Computed values

cubic gold (Fm-3m), rhenium on a lattice site (Re_Au)
functional: r²SCAN + defect scattering theory
remark: it's magnetic in only some functionals
Δρ0/c in the dilute limit: 9.70 μΩ cm per at.%

clean TiN(100) surface, bis(ethylcyclopentadienyl)ruthenium adsorbed on a full inhibitor layer of benzotriazole (bound by benzotriazole → C6H4N3* + ½ H2; 5.0 per nm²), cell footprint 1.78 nm²
functional: transition-state theory on optB88-vdW//r²SCAN+rVV10
remark: not checked against measurements; with estimated vibrations
Arrhenius activation energy Ea,des for desorption of the intact molecule, T = 250 °C: 0.78 eV
log10 of the molecular desorption rate constant in s⁻¹ at 150 °C: 8.9
log10 of the molecular desorption rate constant in s⁻¹ at 250 °C: 10.7
log10 of the molecular desorption rate constant in s⁻¹ at 350 °C: 11.9

SiO2 on Si(001) (model 2), Si atom (bonded to 1 F at 1.60 Å, 1 O at 1.64 Å and 2 Si at 2.35 to 2.37 Å; bonded to the added F; 2.7 Å into the Si from the interface) at a regular Si-Si bond with added 2 F (charge 0; 1.1 Å into the Si from the interface) in a stack
functional: HSE06 ΔSCF
remark: atoms' shifts narrowly missed their lab check; one small model of the interface; the frozen core made Si's shifts 12% too large in test molecules
Si 2p core-level shift relative to the same atom in the defect-free structure: 0.96 eV

low-density a-InGaZnO4 (ρ = 5.53 g/cm³), Zn atom (with a share of the trapped electrons; neighbours O at 1.96 and 2.01 Å; nearest metal Ga at 2.51 Å; 1.53 Å from the defect) at an O vacancy (charge 0; the missing O was bonded to 1 In, 2 Ga and 1 Zn; nearest metals Zn at 1.5 Å, Ga at 1.7 Å, Ga at 2.3 Å, In at 2.4 Å and Ga at 3.7 Å)
functional: DFT (r2SCAN)
remark: not checked against measurements; a learned potential made the glass; with the core hole its sign may differ
initial-state zinc 1s core-electron binding energy minus its mean value in the film without defects: 0.88 eV
initial-state ΔBE(Zn 1s) vs. the same atom without the defect: 0.73 eV

p(2×2)-O/Ir(111) (0.25 ML, fcc hollow), Si atom (in C6H14NSi; bonded to N, and to O and 2 Ir of the surface) of reacted SiH3(NiPr2) (split into C6H14NSi (on Ir and O), 2 × H (on Ir) and OH (with O from the slab, with no bond to the surface)), surface concentration Γ = 0.98 nm⁻²
functional: RPBE ΔSCF on r²SCAN+rVV10 geometries
remark: its lab check passed, but had no case like this; other products may be lower
binding energy Eb of the silicon 2p3/2 level with respect to the Fermi energy after calibration to one experimental line: 100.53 eV

the gas-phase dissociative ionization e⁻ + SiF2(NiPr2) → SiF2⁺ + NiPr2 + 2 e⁻
functional: PBE0-D3(BJ)//ωB97X-D3(BJ)
remark: not checked against measurements
thermochemical threshold at 0 K: 12.69 eV

dissociative electron attachment to gas-phase CdO yielding O⁻ and Cd
functional: PBE0-D3(BJ)//ωB97X-D3(BJ)
remark: not checked against measurements; the neutral has a lower form
thermochemical threshold at 0 K: -0.53 eV

Cl-covered Mo(100) at a coverage of 7.6 Cl atoms/nm², starting from the clean surface, removal of one surface atom as Mo(g), simulation cell with a 0.79 nm² cross-section parallel to the surface
functional: r²SCAN+rVV10
remark: not checked against measurements; an upper bound; r2SCAN+rVV10's magnetism here may be an artefact
lowest removal energy found among the sites, with any ligands supplied by the surface: 6.35 eV

amorphous In-Ga-Zn oxide (In:Ga:Zn = 3:1:1), O atom (neighbours Ga at 1.87 Å (which has 4 O), In at 2.20 Å (5 O), In at 2.26 Å (3 O), In at 2.43 Å (6 O); 3.08 Å from the defect) at an O vacancy (charge 0; the missing O was bonded to 2 In and 1 Zn; nearest metals In at 1.3 Å, In at 2.2 Å, Zn at 2.8 Å, Ga at 3.2 Å and In at 3.5 Å)
functional: HSE06 on r²SCAN geometries
remark: such values missed their lab check; a learned potential made the glass; includes a lasting rearrangement of the glass
¹⁷O C_Q: -2.33 MHz
quadrupole asymmetry parameter η: 0.77

α-aluminium oxide, substitutional silicon on the oxygen site (Si_O)
functional: r²SCAN with HSE06 band edges
remark: a further charge may be stable
maximum stable charge state, q_max: 6 e
lowest stable net charge: -2 e

unimolecular decomposition of CClBrI(g) to CClBr(g) and I(g)
functional: ωB97M-V//ωB97X-D3(BJ)
remark: not checked against measurements
BDE at 0 K: 1.57 eV

aqueous cleavage of the Si-N bond of Si(OPO(OH)2)(OH)2-NHSiH3 (a cluster model of nitride in phosphoric acid) by acid hydrolysis with H3O⁺, associative attack at 1 molar etchant, with 3 more water molecules included explicitly
functional: ωB97M-V/C-PCM//B3LYP-D4
remark: this method missed its lab check
relative Gibbs energy of the post-reaction complex (25 °C, separated reactants as zero): -54.6 kJ/mol

fluorinated wurtzite ZnO(10-10), with 11.9 F per nm², reaction Zn* + 2 F* + H(Me2amd)(g) → Zn vacancy + ZnF(Me2amd)(g) + HF(g) (Me2amd = N,N'-dimethylacetamidinate) at a top Zn atom (originally bonded to 4 F and 1 O), 1.34 nm² cell
functional: HSE06-D3(BJ)//r²SCAN+rVV10
remark: r2SCAN+rVV10 missed its lab check on which materials etch; the surface is metastable, as it has a lower form
overall reaction energy, normalised to the number of atoms removed: 2.41 eV

aqueous cleavage of the Si-H bond of Si-H at a corner of a ten-atom cage cut from silicon and capped with H, as on a (111) face (a cluster model of silicon) by F⁻, associative attack at 1 molar etchant, with 3 more water molecules included explicitly
functional: PBE0-D3(BJ)/SMD//B3LYP-D4
remark: this method missed its lab check; the change with temperature is unreliable
log10 of the reaction rate per bond in 1/s from the Eyring equation at 80 °C with 1 M etchant: -9.4

orthorhombic hafnium dioxide (Pca21), nitrogen–titanium defect pair (N_O–Ti_Hf), global-minimum configuration found for each charge state
functional: hybrid DFT (HSE06)
remark: not checked against measurements
V_rel (q = -1, EF = VBM): -1.2 Å^3
relaxation volume in charge state -1 with the Fermi level at the conduction band minimum: -2.6 Å^3
biaxial strain coefficient of the formation energy ((001) plane, tensile strain positive) in charge state -1, Fermi energy at the valence-band maximum: 35 meV/%
formation energy strain slope, uniaxial tension ∥ [100], q = -1, EF − E_VBM = 0: 15 meV/%

adsorbate-free β-Si3N4(0001), surface N atom (bonded to 3 Si; 0.4 Å below the adsorbate-free surface's top heavy atom; one of 2 alike) beside reacted WF6 (split into F4W (on N and Si) and 2 × F (on Si)), surface concentration Γ = 0.67 nm⁻²
functional: r²SCAN+rVV10
remark: the surface is metastable, as it has a lower form; other products may be lower
length of the shortest nitrogen–silicon bond: 1.71 Å
length of the longest nitrogen–silicon bond: 1.91 Å